Simulation summary

Formula & Case & Method & Remark & ⁷³Ge Fermi contact hyperfine interaction [MHz] & Anisotropic ⁷³Ge hyperfine coupling constant b (A∥ = a + 2b) [MHz] \\
\hline
germanium & nearest-neighbor Sb_Ge–V_Ge pair, at the measured lattice, charge -1, spin 1, about C3v symmetry, nucleus: Ge with 3 Ge at 2.48 to 2.50 Å, with the most spin, mean of 3 alike & PBEsol on HSE06 geometries & the ground state is unsure; probably depends on the cell's size; the isotropic part lacks core polarization & -58.0 & -3.02 \\